DFT (r2SCAN) predicts that monoclinic GeZr2O6 in Cm, #8 has a mean atomic volume of 12 Å^3/atom.

hybrid DFT (HSE06) gives tetragonal Hf-Pt-Pd compound HfPtPd2 in P4/mmm, #123 a mean atomic volume of 16 Å^3/atom.